Computed values

When Rb2Sc2Bi2Te (rubidium scandium bismuth telluride) [I4/mmm] is calculated with PBEsol, the formation energy per atom is -0.63 eV/atom.
We ran LDA on A15 V3Sn [Pm-3n] (remark: doubtful: it includes the strain energy of another functional's geometry) and found that its formation energy per atom is -0.10 eV/atom. In the lab, it shows a formation enthalpy of -66.9 kJ/mol, or -0.173 eV/atom (cubic, 298 K).